interstitial H near the interface of amorphous HfO2 on monolayer WSe2 (0.3 Å into the monolayer WSe2 from interface 1, bonded to 1 O at charge +1, bonded to 1 Hf at charge -1) was studied in HISS (remark: one site in one model; one charge is only metastable; the same calculation in HSE06 missed its lab check), where its transition level above valence band of monolayer WSe2 (+1/0) equals 3.49 eV and its transition level above valence band of monolayer WSe2 (0/-1) equals -0.07 eV.